{"compound": "yttrium zinc silicide (YZn2Si2)", "space_group": "C2/m, monoclinic", "method": "DFT-PBEsol", "mean bond length between the Zn site and its 8 nearest neighbours [Å]": 2.649}